Crystal  Symmetry  Case  Theory  Remark  Result
ErNi2B  P6_222  -  r²SCAN  -  formation energy from the elements -0.56 eV/atom
Sc2Rh5Sn  Pbam  -  r²SCAN  -  average energy of a set of vacancies 1.97 eV
(010)-oriented TaTe5 surface  Cmcm  -  r2SCAN+D4  -  surface energy per unit area 0.12 J/m2
Ag2ZnSiS4  I-4  (101) surface  r2SCAN+rVV10  -  surface energy per unit area 0.58 J/m2
(11-20)-oriented Zr5CuSb3 surface  P6_3/mcm  -  r2SCAN+rVV10  -  surface energy per unit area 1.73 J/m2
(10-14)-oriented NaLuTe2 surface  R-3m  -  r2SCAN+rVV10  -  surface energy per unit area 0.45 J/m2
Ag2BeSiSe4  I-4  -  r²SCAN  -  theoretical density 5.29 g/cm^3; decomposition energy ΔEd (compound minus competing phases) 17 meV atom⁻¹; crystal binding energy relative to isolated atoms 3.52 eV/atom
(11-24)-oriented KAuTe surface  P6_3/mmc  -  the study of adsorption in HSE06 (starting from r2SCAN's structures)  at this coverage  energy of hydrogen adsorption with the Heyd–Scuseria–Ernzerhof (HSE06) functional 0.80 eV